Simulation summary

With HSE06+D3(BJ), we obtain for C₂N₂Se₃ (space group Pnma) (at 1 GPa) (remark: doubtful) a reciprocal of the direction-averaged inverse hole effective mass of 1.212 m_0. Calculations on Sc₄CSb₂ (space group I4/mmm) with HSEsol yield a computed E_g of 0.0 eV. With vdW-DF-C09, we obtain for Al4Te3Se3 (space group Cm) (remark: doubtful) an electron band mass of 0.38 m_0. With PET-OMat-S (machine-learned potential), we obtain for CaLi₂AsP (space group Cm) a K_0 of 47 GPa. Calculations on CuMnSc₂Si₄ (space group Amm2) with r2SCAN meta-GGA yield a density of states within about 0.2 eV of the Fermi energy of 0.417 states/eV per atom, a spin polarization around the Fermi energy of -18.80 % and a largest local magnetic moment (spin contribution) of 2.293 μB. Calculations on Ni₃PdPt (space group Imm2) with EAM (force field) yield a K_0 of 188 GPa. With DFT-LDA, we obtain for Ir5CuAl4 (space group P4/mmm) (-1.5% biaxial strain in the (001) plane) a computed E_g of 0.0 eV. With GLLB-SC, we obtain for Zr₂HfS₅Te (space group P1) a reciprocal of the direction-averaged inverse hole effective mass of 0.440 m_0.